| crystal | case | method | remark | ΔE_vac relative to the adsorbate-free surface [eV] |
|---|---|---|---|---|
| hydroxylated α-cristobalite SiO2(101) (single silanols, 4.9 OH/nm²) | adsorbed product of the step OH* + aniline → NHPh* + H2O, adsorbed at a surface density of 0.61 × 10¹⁴ per cm² | r2SCAN on r2SCAN+rVV10 geometries | the product may have lower forms | -0.27 |
| OH-terminated 4H-SiC(0001) (one OH per surface Si atom) | adsorbed product of the step O-H* + SiMe3(NMe2) → O-SiMe3* + HNMe2, adsorbed at a surface density of 1.02 × 10¹⁴ per cm² | r2SCAN on r2SCAN+rVV10 geometries | an idealized termination; the product may have lower forms | -0.22 |
| a-Al2O3 (7.2 OH/nm²) | intact adsorbed BF3, adsorbed at a surface density of 0.90 × 10¹⁴ per cm² | r2SCAN on r2SCAN+rVV10 geometries | one small patch, and a learned potential made the glass; the surface is metastable, as it has a lower form; a bond of the surface opens | 0.31 |
| H–Si(100)(2×1) with one Si–H bond per dimer atom | adsorbed product of the step Si-H* + AlMe2(OiPr) → Si-AlMe(OiPr)* + CH4, adsorbed at a surface density of 0.85 × 10¹⁴ per cm² | r2SCAN on r2SCAN+rVV10 geometries | the product may have lower forms | -0.05 |